Computed values

Task: estimate the DFT-HSE06 result for cubic Nd₄Os₆O₁₉ (I23) (remark: 4f levels left out).
Answer: computed lowest direct bandgap 0.60 eV

Q: What does r2SCAN+rVV10 give for rhombohedral SrReCl₆ (R3̄)?
A: The conduction-band effective mass parallel to the ab plane is 5.6 m0 and the electron effective mass along [001] is 4.2 m0.